Simulation summary

3C-gallium(III) phosphide, niobium-for-gallium substitution, lowest-energy configuration for each charge state by r2SCAN (remark: not checked against measurements) -> isotropic principal value of the elastic dipole (positive if it expands the crystal) (charge 0) 4.3 eV